Calculations on the Au_Pd^× defect (4-fold site) in AuPd3La2As4 (P-4m2, No. 115) (30-atom simulation cell) with HSE yield an electronic density of states near the Fermi level (within about 0.4 eV) of 0.284 states/eV per atom. Calculations on the H_i^× defect in TiTa5C5Si (Cm, No. 8) (36-atom simulation cell) with vdW-DF2 yield an electronic density of states near the Fermi level (within about 0.4 eV) of 0.335 states/eV per atom.